Mg2BrI3 (Pm), -3% uniaxial strain along [010] by HLE17 => calculated minimum direct energy gap 4.499 eV